{"compound": "C6H16Al2Cl4N2", "space_group": "P-1", "system": "+0.5% uniaxial strain along [010]", "method": "HSE06+D3", "longest distance from Cl to its first shell of neighbours [Å]": 2.114}
{"compound": "C₄Cl₄S₃", "space_group": "P1̄, triclinic", "method": "HSE06+D3", "longest distance from Cl to its first shell of neighbours [Å]": 2.036}
{"compound": "CH₃Cl", "space_group": "P2₁/c, monoclinic", "method": "rVV10", "longest distance from Cl to its first shell of neighbours [Å]": 1.815}
{"compound": "auric chloride", "space_group": "P2₁/c, monoclinic", "method": "r2SCAN+D3(BJ)", "longest distance from Cl to its first shell of neighbours [Å]": 2.355}
{"compound": "C₇H₄Cl₂O", "space_group": "P2₁, monoclinic", "system": "under 2 GPa", "method": "r2SCAN+D3(BJ)", "longest distance from Cl to its first shell of neighbours [Å]": 1.718, "change in volume [%]": -10.88}
{"compound": "Cs₄Ca₂Cl₄IBr₃", "space_group": "Amm2, orthorhombic", "system": "-0.5% [010] uniaxial strain", "method": "DFT-HSE06", "longest distance from Cl to its first shell of neighbours [Å]": 2.729, "mean transverse strain [%]": 0.135}
{"compound": "BClBrI", "space_group": "P2₁/m, monoclinic", "system": "(010) in-plane biaxial strain of +0.5%", "method": "HSE06+D3", "longest distance from Cl to its first shell of neighbours [Å]": 1.728}
{"compound": "C₂H₃AuClN", "space_group": "P2₁/m, monoclinic", "system": "under 1.5 GPa", "method": "r2SCAN+D3(BJ)", "longest distance from Cl to its first shell of neighbours [Å]": 2.283, "change in volume [%]": -8.917}
{"compound": "C₁₂H₁₁Cl₃CoN₆", "space_group": "P1̄, triclinic", "system": "under 0.5 GPa", "method": "r2SCAN+D3(BJ)", "longest distance from Cl to its first shell of neighbours [Å]": 2.532, "change in volume [%]": -3.393}
{"compound": "C₁₈H₁₀Cl₂", "space_group": "P1̄, triclinic", "method": "HSE06+D3", "longest distance from Cl to its first shell of neighbours [Å]": 1.718}
{"compound": "FrAgSnCl₂F₄", "space_group": "C2, monoclinic", "system": "(001) in-plane biaxial strain of +1.6%", "method": "DFT-HSE06", "longest distance from Cl to its first shell of neighbours [Å]": 2.647}